Computed values

With HSE12, we obtain for AlIr$_7$ (I4/mmm) (same cell size and shape as Ni$_7$Al) an average DOS within approximately ±0.2 eV of the Fermi level of 0.357 states/eV per atom.
Calculations on Ba$_2$N (R$\bar{3}$m) with rVV10 yield an average DOS within approximately ±0.2 eV of the Fermi level of 0.635 states/eV per atom and a Fermi velocity averaged over the Fermi surface of 2.779 10⁵ m/s.
With GAM, we obtain for L21 GaRu$_2$Ti an average DOS within approximately ±0.2 eV of the Fermi level of 0.952 states/eV per atom, a Fermi velocity averaged over the Fermi surface of 2.985 10⁵ m/s, a G$_H$ of 109.3 GPa, a VRH-averaged elastic modulus E of 278.0 GPa, an elastic constant C$_{11}$ of 314.8 GPa and an elastic constant C$_{12}$ of 147.1 GPa.
With PBEsol, we obtain for C11b Cr2Al (I4/mmm) (+1.5% uniaxial strain along [001]) an average DOS within approximately ±0.2 eV of the Fermi level of 0.867 states/eV per atom, a Fermi velocity averaged over the Fermi surface of 2.726 10⁵ m/s, an E$_{strain}$ of 1.975 meV atom⁻¹ and an applied uniaxial stress (σ > 0 for tension) of 3.475 GPa.
Calculations on SrGeS$_3$ (Pm$\bar{3}$m) with r2SCAN yield an average DOS within approximately ±0.2 eV of the Fermi level of 0.451 states/eV per atom, a G$_H$ of 34.38 GPa, a VRH-averaged elastic modulus E of 88.29 GPa, an elastic constant C$_{11}$ of 121.2 GPa, an elastic constant C$_{12}$ of 41.56 GPa and an elastic constant C$_{44}$ of 31.16 GPa.
Calculations on B2 ScRu (Pm-3m) with LDA yield an average DOS within approximately ±0.2 eV of the Fermi level of 0.905 states/eV per atom and a Fermi velocity averaged over the Fermi surface of 5.314 10⁵ m/s.
Calculations on V$_2$Ti$_3$N$_4$ (C2/m) (under an applied pressure of 16 GPa) with HSE06 yield an average DOS within approximately ±0.2 eV of the Fermi level of 0.151 states/eV per atom.
Calculations on FeMn$_3$Nb$_4$ (Pmmm) (ε$_{biax}$ = +1.6% in the (010) plane, all other strains zero) with PBEsol yield an average DOS within approximately ±0.2 eV of the Fermi level of 0.646 states/eV per atom, a spin polarisation near the Fermi level of 44.61 %, a maximum site-projected spin moment of 0.981 μ_B, an E$_{strain}$ of 10.56 meV atom⁻¹ and an average of the two in-plane principal stresses (tension taken as positive) of 7.690 GPa.
Calculations on GaMn$_5$ (Cmmm) ((001) plane strained biaxially by -0.5%) with PBEsol yield an average DOS within approximately ±0.2 eV of the Fermi level of 0.998 states/eV per atom, a spin polarisation near the Fermi level of 39.96 %, a maximum site-projected spin moment of 2.603 μ_B, an E$_{strain}$ of 0.702 meV atom⁻¹ and an average of the two in-plane principal stresses (tension taken as positive) of -1.979 GPa.
Calculations on ZnAgZr (P$\bar{6}$2m) (shear strain of +3.6% between the [0001] and [1$\bar{1}$00] directions) with r2SCAN yield an average DOS within approximately ±0.2 eV of the Fermi level of 0.751 states/eV per atom, an E$_{strain}$ of 3.398 meV atom⁻¹ and a shear stress of 1.672 GPa.
With PBEsol, we obtain for VSTe (I2$_1$2$_1$2$_1$) an average DOS within approximately ±0.2 eV of the Fermi level of 0.611 states/eV per atom, a spin polarisation near the Fermi level of 95.76 % and a maximum site-projected spin moment of 1.125 μ_B.
With HSE06+D3(BJ), we obtain for Pt$_2$NbSe$_6$ (C2/m) an average DOS within approximately ±0.2 eV of the Fermi level of 0.258 states/eV per atom.
Calculations on gray As (R-3m) with BLYP (remark: doubtful: the k-mesh, or the interpolation on it, may be too coarse) yield an average DOS within approximately ±0.2 eV of the Fermi level of 0.092 states/eV per atom.
Calculations on SrAu2Ga2 (Fddd) with PBEsol yield an average DOS within approximately ±0.2 eV of the Fermi level of 0.467 states/eV per atom.
With r2SCAN, we obtain for CaFe2Si2 (I4/mmm) (-2% uniaxial strain along [001]) an average DOS within approximately ±0.2 eV of the Fermi level of 0.447 states/eV per atom, a spin polarisation near the Fermi level of 35.24 % and a maximum site-projected spin moment of 2.262 μ_B.
Calculations on ZrTiCN (P4/mmm) with WC yield an average DOS within approximately ±0.2 eV of the Fermi level of 0.306 states/eV per atom and a Fermi velocity averaged over the Fermi surface of 6.511 10⁵ m/s.
Calculations on IrRe$_3$ (Pm$\bar{3}$m) (same cell size and shape as Mn$_3$Ir) with LDA yield an average DOS within approximately ±0.2 eV of the Fermi level of 0.609 states/eV per atom, a Fermi velocity averaged over the Fermi surface of 7.157 10⁵ m/s, a G$_H$ of 473.3 GPa, a VRH-averaged elastic modulus E of 1241 GPa, an elastic constant C$_{11}$ of 1486 GPa and an elastic constant C$_{12}$ of 901.3 GPa.
Calculations on In$_3$Ni$_4$Y$_2$ (P$\bar{3}$m1) with PBEsol yield an average DOS within approximately ±0.2 eV of the Fermi level of 0.644 states/eV per atom.
Calculations on Ni$_5$Sc$_4$Y (P4/mmm) with vdW-DF2 (remark: doubtful) yield an average DOS within approximately ±0.2 eV of the Fermi level of 0.641 states/eV per atom.
Calculations on Mn2BiSb3 (Fmm2) with r2SCAN yield an average DOS within approximately ±0.2 eV of the Fermi level of 0.508 states/eV per atom, a spin polarisation near the Fermi level of -27.34 % and a maximum site-projected spin moment of 3.773 μ_B.
With AM05, we obtain for Co$_3$GeSi (Cmcm) ((001) plane strained biaxially by -1.6%) an average DOS within approximately ±0.2 eV of the Fermi level of 0.598 states/eV per atom, a spin polarisation near the Fermi level of -12.65 % and a maximum site-projected spin moment of 0.591 μ_B.
With r²SCAN+SOC, we obtain for Ir$_3$Cr (Pm$\bar{3}$m) (under uniaxial strain of +1.5% in the [111] direction, other dimensions fixed) an average DOS within approximately ±0.2 eV of the Fermi level of 0.704 states/eV per atom, a maximum site-projected spin moment of 2.506 μ_B and a max. abs. orbital moment on a single atom of 0.082 μ_B.
Calculations on Al$_3$PtCo$_4$ (P4mm) with MS1 yield an average DOS within approximately ±0.2 eV of the Fermi level of 0.506 states/eV per atom, a spin polarisation near the Fermi level of -33.07 % and a maximum site-projected spin moment of 2.018 μ_B.
Calculations on ScP (P$\bar{6}$m2) (+3% axial strain in the [11$\bar{2}$0] direction) with HSE06 yield an average DOS within approximately ±0.2 eV of the Fermi level of 0.066 states/eV per atom.
Calculations on TaHf$_2$Se$_3$Te$_3$ (P3m1) with rev-vdW-DF2 yield an average DOS within approximately ±0.2 eV of the Fermi level of 0.438 states/eV per atom.
Calculations on VPdAu (Pmmm) (+2% uniaxial strain along [001], other dimensions held) with PBEsol yield an average DOS within approximately ±0.2 eV of the Fermi level of 0.784 states/eV per atom, an E$_{strain}$ of 5.837 meV atom⁻¹ and an applied uniaxial stress (σ > 0 for tension) of 6.130 GPa.
Calculations on Al$_8$Cr (I4/mmm) with r2SCAN yield an average DOS within approximately ±0.2 eV of the Fermi level of 0.466 states/eV per atom, a spin polarisation near the Fermi level of 5.45 % and a maximum site-projected spin moment of 3.096 μ_B.
Calculations on V$_4$Ti$_3$Nb$_2$ (P$\bar{3}$m1) ((0001) plane strained biaxially by -1%) with HSE06 yield an average DOS within approximately ±0.2 eV of the Fermi level of 0.744 states/eV per atom, an E$_{strain}$ of 2.814 meV atom⁻¹ and an average of the two in-plane principal stresses (tension taken as positive) of -2.672 GPa.
With GAM, we obtain for RuFeO3 (R3c) (remark: doubtful: the cell isn't fully relaxed) an average DOS within approximately ±0.2 eV of the Fermi level of 0.491 states/eV per atom, a spin polarisation near the Fermi level of -85.35 % and a maximum site-projected spin moment of 3.864 μ_B.
With PBEsol+SOC, we obtain for Rh$_2$FeHf$_3$ (P4/mmm) ((001) plane strained biaxially by -1.2%) an average DOS within approximately ±0.2 eV of the Fermi level of 0.835 states/eV per atom, a maximum site-projected spin moment of 0.935 μ_B and a max. abs. orbital moment on a single atom of 0.030 μ_B.
Calculations on CuV (Pm$\bar{3}$m) (same cell size and shape as VRu) with LDA yield an average DOS within approximately ±0.2 eV of the Fermi level of 1.185 states/eV per atom, a Fermi velocity averaged over the Fermi surface of 2.065 10⁵ m/s, an elastic constant C$_{11}$ of 111.5 GPa, an elastic constant C$_{12}$ of 165.5 GPa and an elastic constant C$_{44}$ of 78.28 GPa.
Calculations on SrRuO3 (P63mc) (at 10 GPa) with r2SCAN yield an average DOS within approximately ±0.2 eV of the Fermi level of 0.669 states/eV per atom.